First-principles data

We ran r2SCAN on CdMg<sub>3</sub>O<sub>4</sub> in Cmmm, #65 and found that its formation energy is -2.47 eV atom⁻¹.
When CdGd<sub>3</sub>O in R-3m, #166 is calculated with SevenNet-0 (machine-learned potential), the formation energy is -1.33 eV atom⁻¹.
We ran PBEsol on Pb<sub>3</sub>Se<sub>2</sub>Sn<sub>2</sub>Te<sub>3</sub> in Imm2, #44 and found that its formation energy is -0.39 eV atom⁻¹.
When Sn3Ge3Si2 in R3m is calculated with PET-MAD-S 1.6 (machine-learned potential), the formation energy is 0.14 eV atom⁻¹.